Computed values

Task: estimate the r²SCAN result for the Cu$_{Sn}$ defect in rutile tin dioxide (lowest-energy structure taken separately for each charge) (remark: the spin is unsure; the supercell may bias an open shell's anisotropy; not checked against measurements).
Answer: biaxial strain coefficient of the formation energy, (001) plane, tensile strain positive, charge state q = 0 50 meV/% and ∂E$_{form}$/∂ε for [100] uniaxial loading with free lateral relaxation, tensile strain positive, charge 0 10 meV/%